reaction Ni(Me-amd)2* + O* → Ni(CH3NC(CH3)NCH2)(Me-amd)* + OH* on Ni(111), Me-amd: N,N'-dimethylacetamidinate by r²SCAN+rVV10//rev-vdW-DF2 (remark: this method puts whole depositions too far uphill) => reaction energy (each species adsorbed separately) -0.11 eV
Ge(110), with one F on each top Ge atom, etch step (*Ge)GeF3 + Cl2(g) → *GeCl + GeClF3(g) (Cl2 breaking the last Ge-Ge back bond; once the site has reacted with 2 F2), 1.36 nm² cell by HSE06-D3(BJ)//r²SCAN+rVV10 (remark: not checked against measurements) => reaction energy (from the separated reactants to the separated products) -2.80 eV
Si0.5Ge0.5(100)-(2×1), with one H on each dimer atom, etch step (*Si)GeH3 → *SiH + GeH2(g) (GeH2 leaving; once the site has reacted with 2 H2), at the Ge that starts bonded to H at 1.53, H at 1.53, H at 1.54 and Si at 2.40 Å, whose 1.53 Å bond breaks, whose 2.40 Å bond breaks, 1.22 nm² cell by RPBE//r²SCAN+rVV10 (remark: r2SCAN+rVV10 missed its lab check on desorption; may include the relief of strain in an etched pit; one random arrangement of the alloy) => reaction energy (to the separated products) 1.12 eV
OH-terminated α-cristobalite SiO2(101) with 4.9 OH nm⁻² as single silanols, reaction O-H* + O-Mg(C5H5)* → (O)2Mg* + CpH (later ligand exchange; following O-H* + MgCp2 → O-Mg(C5H5)* + CpH; the grafted Mg is bonded to one O and one OH of the surface), 1.63 nm² cell by HSE06-D3(BJ)//r²SCAN+rVV10 (remark: not checked against measurements; may be largely strain) => reaction energy (to the separated products) 0.83 eV, reaction energy (to the adsorbed products, before desorption) -0.09 eV, desorption energy of the gaseous product 0.92 eV
SiH3Cl* → SiH2Cl* + H* on Ni/Si-terminated NiSi(111) with 1.3 iPr-amd per nm², 1.54 nm² cell, iPr-amd: N,N'-diisopropylacetamidinate by r²SCAN+rVV10//rev-vdW-DF2 (remark: not checked against measurements; an adsorbed state may be short-lived) => reaction energy (each species adsorbed separately) -1.28 eV
the reaction Cu(P(CH3)3)(Cp)* + H* → Cu(P(CH3)3)* + CpH* on Cu(111) by r²SCAN+rVV10//rev-vdW-DF2 (remark: this method puts whole depositions too far uphill) => reaction energy (each species adsorbed separately) 0.29 eV
the reaction H2* → 2 H* on Mo(321) precovered with 1.8 PhEt per nm², 1.67 nm² cell, PhEt: ethylbenzene by r²SCAN+rVV10//rev-vdW-DF2 (remark: not checked against measurements; it may split as it lands) => reaction energy (each species adsorbed separately) -1.32 eV
surface step SiH3CH3(ads) → CH3(ads) + SiH3(ads) on Co/Si-terminated CoSi(100) with a preadsorbed Cp coverage of 1.9 nm⁻², 1.56 nm² cell by rev-vdW-DF2 (remark: not checked against measurements; it may split as it lands) => reaction energy (each species adsorbed separately) -0.08 eV
the reaction Al(CH3CH(CH2)CH3)2I* → Al(CH3CH(CH2)CH3)I* + CH3CH(CH2)CH3* on Al/Cu-terminated η2-CuAl(001) (axes b < c < a) by optB88-vdW//rev-vdW-DF2 (remark: this method puts whole depositions too far uphill) => reaction energy (each species adsorbed separately) -0.25 eV
reaction tmm* → CH2C(CH)CH2* + H* on Al-terminated Ni2Al3(10-11), tmm: trimethylenemethane by rev-vdW-DF2 (remark: not checked against measurements) => reaction energy (each species adsorbed separately) 0.32 eV
step CHCHCCH* → CHCCH* + CH* on the tetragonal polymorph of MoSi2, (110) facet, Mo/Si-terminated by RPBE//rev-vdW-DF2 (remark: not checked against measurements) => reaction energy (each species adsorbed separately) -0.40 eV
hydroxylated anatase TiO2(001), with 4.7 terminal OH per nm², reaction O-H* + O-TiI3* → (O)2TiI2* + HI (later ligand exchange; following O-H* + TiI4 → O-TiI3* + HI; the grafted Ti is bonded to one O and one OH of the surface), 1.28 nm² cell by HSE06-D3(BJ)//r²SCAN+rVV10 (remark: not checked against measurements) => reaction energy (to the separated products) 0.49 eV, reaction energy (to the adsorbed products, before desorption) 0.06 eV, desorption energy of the gaseous product 0.43 eV
hydroxylated monoclinic-phase HfO2(-111) slab with 2.3 on-top OH, 2.3 bridging OH and 2.3 H2O per nm², reaction O-H* + AlMe2(OiPr) → O-AlMe(OiPr)* + CH4 (first ligand exchange), 1.31 nm² cell by ωB97M-V//r²SCAN+rVV10 (remark: not checked against measurements) => reaction energy (from the separated reactants to the separated products) -4.05 eV, reaction energy (from the separated reactants to the separated products, at the best site found) -4.11 eV, reaction energy (from the separated reactants to the adsorbed products, before desorption) -4.31 eV, desorption energy of the gaseous product 0.27 eV
CH3CH(CH3)NH(ads) → CH3CH(CH3)N(ads) + H(ads) on Al-terminated NiAl(100) by RPBE//rev-vdW-DF2 (remark: not checked against measurements) => reaction energy (each species adsorbed separately) 0.34 eV
amorphous Si2N2O with 1.7 NH2, 3.4 OH and 3.4 NH per nm², reaction NH2* + MeOH → OMe* + NH3 (surface group's replacement), 1.18 nm² cell by rev-vdW-DF2//r²SCAN+rVV10 (remark: not checked against measurements; one patch of a glass that a learned potential made) => reaction energy (from the separated reactants to the separated products, at the best site found) -0.58 eV
loss of one F atom from adsorbed SiHF2 to the Co/Si-terminated CoSi2(110) surface, leaving SiHF* and F* by RPBE//rev-vdW-DF2 (remark: not checked against measurements) => reaction energy (each species adsorbed separately) 0.42 eV
RuF* + H* → Ru* + HF* over the Al/Ru-terminated RuAl (110) surface by optB88-vdW//rev-vdW-DF2 (remark: this method puts whole depositions too far uphill) => reaction energy (each species adsorbed separately) 1.47 eV
elementary step CHCHCCHCHCHCCH* + O* → CHCHCCHCHCHCC* + OH* on Rh(100) by optB88-vdW//rev-vdW-DF2 (remark: not checked against measurements) => reaction energy (each species adsorbed separately) 0.21 eV
the reaction HfHCl2* → HfCl2* + H* on Hf/N-terminated HfN(100) by optB88-vdW//rev-vdW-DF2 (remark: this method puts whole depositions too far uphill) => reaction energy (each species adsorbed separately) 0.30 eV
Si(100)-2×1 with the dangling bond of every dimer atom saturated by one H, etch step (*Si)2(*SiH)Si(NH2) + HCl(g) → (*Si)2SiCl(NH2) + *SiH2 (HCl breaking the Si-Si dimer bond), 1.18 nm² cell by HSE06-D3(BJ)//r²SCAN+rVV10 (remark: not checked against measurements) => reaction energy (from the separated reactants to the product) -1.01 eV
bare 4H-SiC(11-20) surface, etch step SOCl2(g) → 2 Cl (each on 1 Si) + SO (on 1 C and 1 Si) (SOCl2 breaking its S-Cl bond), 1.07 nm² cell by r²SCAN+rVV10 (remark: not checked against measurements) => reaction energy (from the separated reactants to the product) -3.73 eV
surface reaction SiH3SiH2SiH2_ads → SiH2SiH2_ads + SiH3_ads at the Si/Ti-terminated (0001) surface of Ti5Si3 by rev-vdW-DF2 (remark: not checked against measurements; the program warned about an electronic state; an adsorbate has partly split) => reaction energy (each species adsorbed separately) -1.20 eV
Ir–CH3C(O)CHC(CH2)O bond cleavage in Ir(CH3C(O)CHC(CH2)O)(CO)2*, yielding Ir(CO)2* and CH3C(O)CHC(CH2)O*, on Ir(100) by optB88-vdW//rev-vdW-DF2 (remark: this method puts whole depositions too far uphill) => reaction energy (each species adsorbed separately) -0.28 eV
Al(C2H5)Cl* → AlCl* + C2H5* step on Al-terminated D0₂₃ ZrAl3(110) by rev-vdW-DF2 (remark: this method puts whole depositions too far uphill) => reaction energy (each species adsorbed separately) 0.40 eV
reaction SiOC(CH3)(CHC(CH3)(O))* → acac* + Si* on Sc/Si-terminated ScSi(010) (axes c < a < b), acac: acetylacetonate by optB88-vdW//rev-vdW-DF2 (remark: not checked against measurements) => reaction energy (each species adsorbed separately) -0.88 eV
reaction TiCp2* → Ti(cyclo[CCHCHCHCH])(Cp)* + H* on Si/Ti-terminated C54-TiSi2(131) (axes a < b < c) by optB88-vdW//rev-vdW-DF2 (remark: this method puts whole depositions too far uphill; an adsorbate's ring lies on the surface, and has nearly left its metal) => reaction energy (each species adsorbed separately) 0.02 eV
elementary step BH3* + Cl* → BH2* + HCl* on W(110) by rev-vdW-DF2 (remark: not checked against measurements) => reaction energy (each species adsorbed separately) 2.15 eV
SiIOCH3* → SiOCH3* + I* on Si-terminated ZrSi2(021) (c < a < b) by optB88-vdW//rev-vdW-DF2 (remark: not checked against measurements) => reaction energy (each species adsorbed separately) -0.81 eV
hydrogenated amorphous silicon carbide (a-SiC:H, 42 at.% H, Si40C44H60 cell), reaction Si-H + CH3OH → Si-OCH3 + H2 of one molecule with one Si-H bond, at one 1.48 Å bond picked as typical, with the attacked Si bonded to 1 H and 3 C, and the leaving H to 1 Si by PBE0-D3(BJ) on r²SCAN+rVV10 geometries (remark: the same calculation in r2SCAN+rVV10 missed its lab check on reaction energies; the glass is a bond-switching model) => reaction energy (from the free gas and the empty glass, with the by-product removed to the gas, negative if favourable) 0.13 eV
β-Si3N4(10-10) (NH2: 4.5 nm⁻², NH: 4.5 nm⁻²), etch step (*N)3Si(NH2) + HCl(g) → (*N)3SiCl + NH3(g) (HCl replacing NH2), 1.32 nm² cell by HSE06-D3(BJ)//r²SCAN+rVV10 with a CCSD(T) cluster correction (remark: not checked against measurements) => reaction energy (from the separated reactants to the separated products) -0.27 eV, reaction energy (from the separated reactants to the adsorbed products, before desorption) -0.68 eV, desorption energy of the gaseous product 0.41 eV
hydroxylated bixbyite In2O3(111), with 3.4 bridging OH per nm², reaction OH* + phenol → OPh* + H2O (surface group's replacement), 1.78 nm² cell by HSE06-D3(BJ)//r²SCAN+rVV10 (remark: not checked against measurements; the product isn't quite the equation's) => reaction energy (from the separated reactants to the separated products) -0.68 eV, reaction energy (from the separated reactants to the adsorbed products, before desorption) -1.88 eV, desorption energy of the gaseous product 1.20 eV
Hf2Si2O5N2 in the amorphous state, reaction Si-O + HBr → Si-Br + H-O of one molecule with one Si-O bond, mean over 3 typical bonds by PBE0-D3(BJ) on r²SCAN+rVV10 geometries (remark: the same calculation in r2SCAN+rVV10 missed its lab check on reaction energies; a learned potential made the glass; the search is unsure in glasses with a metal; many such bonds gave no path; at some sites the attacked bond doesn't fully break) => reaction energy (from the free gas and the empty glass, negative if favourable) 0.78 eV